Computed values

| formula | symmetry | functional | computed smallest valence-to-conduction band separation at the same k-point [eV] |
|---|---|---|---|
| barium manganese molybdenum oxide (BaMnMo2O8) | R-3 | DFT-HSE06 | 3.90 |